formula  system  method  remark  quadrupole coupling C_Q of ¹⁷O [MHz]
a-InGaZnO4 model prepared by cooling at 3 K/ps  O atom (bonded to 1 In, 1 Ga and 2 Zn; 2.56 Å from the defect) at an O vacancy (charge +2; the missing O was bonded to 2 Ga and 2 Zn; nearest metals Ga at 2.1 Å, Zn at 2.2 Å, Zn at 2.3 Å, Ga at 2.3 Å and In at 3.4 Å)  LAK on r2SCAN geometries  such values missed their lab check; a learned potential made the glass  -3.64